crystal; symmetry; system; method; remark; surface energy [J/m2]
Ca3Ir2Ge4; C2/m; (010) surface, 6.4 Å film; PBEsol; -; 1.17
rhombohedral NbV2C2; R-3m; (11-20) facet, 9.0 Å film; LDA; doubtful: it includes the strain energy of another functional's geometry; 3.72
tetragonal Nb4CrSi3; I4/mcm; (101) facet, 6.6 Å film; r2SCAN; doubtful; 2.24
Pd3Se2; R32; (0001) surface, 13.0 Å film; LDA; doubtful: it includes the strain energy of another functional's geometry; 1.30
CsBiSTe; R3m; (11-20) surface, 13.0 Å film; r2SCAN+D4; -; 0.28
trigonal Cd5ZnS2Se4; P31m; (10-10) facet, 18.9 Å film; MACE-MPA-0 (machine-learned potential); -; 0.27
monoclinic Ta3W2Mo; P2/m; (100) facet, 11.2 Å film; EAM (force field); -; 2.87
rhombohedral MgLaSc2Pd4; R-3m; (11-20) facet, 6.8 Å film; r2SCAN+D3(BJ)-ATM; doubtful: it includes the strain energy of another functional's geometry; 1.38
CsBr; P63/mmc; (10-10) surface, 12.9 Å film; r2SCAN; -; 0.15
trigonal LiMnIrO6; P312; (11-20) facet, 7.5 Å film; r2SCAN+rVV10; doubtful: it includes the strain energy of another functional's geometry; 0.67
tetragonal Pt2Cu3; P42/m; (001) facet, 7.6 Å film; HISS; doubtful: it includes the strain energy of another functional's geometry; 1.75
monoclinic Ca5LaN4; C2/m; (010) facet, 5.4 Å film; PET-OMat-S (machine-learned potential); -; 0.88